Calculated properties

Compound	Symmetry	System	Functional	Result
RhV (110) surface	Cmmm, orthorhombic	-	the study of adsorption in the RPA (on RPBE's orbitals and structures)	energy of CO on one atom less that at its best other site, in the RPA -0.09 eV
AuIn3Pd5 (10-10) surface	P63/mcm, hexagonal	-	the study of adsorption in the RPA (on RPBE's orbitals and structures)	energy of CO on one atom less that at its best other site, in the RPA 0.15 eV; energy of H on one atom less that at its best other site, in the RPA 0.68 eV
PtRu2 (0001) surface	R-3m, rhombohedral	sites: 2	the study of adsorption in the RPA (on RPBE's orbitals and structures)	energy of CO on one atom less that at its best other site, in the RPA -0.28 eV
SiW (001) surface	P4/nmm, tetragonal	sites: 2	the study of adsorption in the RPA (on RPBE's orbitals and structures)	energy of CO on one atom less that at its best other site, in the RPA 0.14 eV
GeTaY (001) surface	P4/nmm, tetragonal	-	the study of adsorption in the RPA (on RPBE's orbitals and structures)	energy of CO on one atom less that at its best other site, in the RPA 0.51 eV
Rh2V3 (001) surface	I4/mmm, tetragonal	-	the study of adsorption in the RPA (on RPBE's orbitals and structures)	energy of CO on one atom less that at its best other site, in the RPA -0.25 eV; energy of H on one atom less that at its best other site, in the RPA 0.08 eV
CeMgRu (100) surface	C2/m, monoclinic	sites: 2	the study of adsorption in the RPA (on RPBE's orbitals and structures)	energy of CO on one atom less that at its best other site, in the RPA 0.07 eV
AgAu5Al	P4/mmm	(001) surface	the study of adsorption in the RPA (on RPBE's orbitals and structures)	energy of CO on one atom less that at its best other site, in the RPA -0.30 eV
CaNi2As2	I4/mmm	(114) surface	the study of adsorption in the RPA (on RPBE's orbitals and structures)	energy of CO on one atom less that at its best other site, in the RPA -0.03 eV
L12 Cu3Ag	Pm-3m	(111) surface	the study of adsorption in the RPA (on RPBE's orbitals and structures)	energy of CO on one atom less that at its best other site, in the RPA -0.11 eV
ZrTa5C5	Cm	(021) surface, sites: 2	the study of adsorption in the RPA (on RPBE's orbitals and structures)	energy of CO on one atom less that at its best other site, in the RPA 0.21 eV
IrMgRh2 (101) surface	Imm2, orthorhombic	-	the study of adsorption in the RPA (on RPBE's orbitals and structures)	energy of CO on one atom less that at its best other site, in the RPA -0.14 eV